Computed values

Q: What does r2SCAN meta-GGA give for B at the Σ3 CSL twist boundary on the (110) plane of bcc W (boundary loaded with 1.17 solute atoms per nm²) (remark: this method missed its lab check)?
A: The most negative segregation energy among the sites, from the most stable site in bulk W (negative = attractive) is -1.66 eV.